Calculated properties

We ran PBEsol on the (010) surface of Mn5FeCo6 (Cmmm) (6.0 Å film) and found that its net spin moment is 2.08 μ_B/atom. When NiTiSi2 (P4/nmm) is calculated with PBEsol, the K0 is 149 GPa.